DFT results

## ordered Cd₂P₃I₀.₅Cl₀.₅ in C2
PET-OMAD-S (machine-learned potential) results
bulk modulus: 47 GPa

## ordered WSe₁.₇₅S₀.₂₅ in R3m, sheet, 2 ML
r2SCAN+D3(BJ) results
average nearest-neighbor distance: 2.488 Å
thickness between the outermost atoms: 9.912 Å
mean interlayer distance: 6.536 Å

## rock salt lead telluride in Fm-3m, neutral tellurium vacancy defect, 32-atom host supercell
GGA-PBE results
theoretical widest band gap in the vicinity of the Fermi level: 0.209 eV
theoretical E_gap (HOMO-LUMO): 0.209 eV
measured: undoped PbTe (rock-salt, Fm-3m): band gap 0.3 eV

## WC-type niobium nitride, neutral niobium vacancy defect, N-rich chemical potentials, 36 atoms per supercell, biaxial ε∥ = -0.8% in (0001)
r²SCAN results
E_form: 1.12 eV

## CaF2-type nickel disilicide
GGA-PBE results
density of states N(E) averaged over approximately EF ± 0.2 eV: 0.304 states/eV per atom
Fermi velocity averaged over the Fermi surface: 6.816 10⁵ m/s

## ordered Ga₀.₅Al₀.₅P in P3m1, (11-20) surface plane, 11.7 Å slab
LDA results
remark: doubtful: it includes the strain energy of another functional's geometry
surface energy: 0.94 J/m^2

## LaCoAl₄ in Pmma, (001) surface plane, 20.8 Å slab
LDA results
work function φ: 3.37 eV

## CdZn₂In₂O₆ in R3m
MACE-MPA-0+D3(BJ) (machine-learned potential) results
shear modulus (VRH average): 33.72 GPa
E_VRH: 93.11 GPa
second-order elastic constant C11: 189.5 GPa
second-order elastic constant C12: 126.5 GPa
second-order elastic constant C13: 86.90 GPa
second-order elastic constant C33: 193.6 GPa